First-principles data

According to r²SCAN on r²SCAN+rVV10 geometries, a surface Ru atom (bonded to O and 9 Ru, and to I of the adsorbate; 1.1 Å below the adsorbate-free surface's top heavy atom; one of 3 alike) beside intact adsorbed HfI4 on Ru(0001) slab with an ordered (2×2) overlayer of O adatoms in threefold hcp positions (¼ monolayer) (coverage 0.99 per nm²) (remark: partly dissociated, with a bond stretched by over 18%; a bond of the surface opens) has a ground-state partial charge on Ru from Bader analysis of 0.24 e, a final-state Bader charge of Ru, including the core-hole charge of -0.07 e and a peak-to-peak variation of the initial-state ruthenium 3d5/2 shift among like atoms of 0.09 eV.